Calculated properties

compound & case & theory & remark & core-level Si 2p3/2 binding energy (from the vacuum level of the adsorbate-free surface, calibrated to one measured line) [eV] & core-level Si 2p3/2 binding-energy shift (relative to the substrate's own line) [eV] \\
\hline
F-terminated Si(100)-(2×1) (one F per dimer atom) & surface Si atom (bonded to H and 3 Si; 1.5 Å below the adsorbate-free surface's top heavy atom) beside reacted SiH3(NMe2) (split into C2H8FNSi (with F from the slab, with no bond to the surface) and H (on Si)), coverage 0.85 per nm² & PBEsol ΔSCF on r²SCAN+rVV10 geometries & its lab check passed, but had no case like this; other products may be lower & 105.73 & 0.09 \\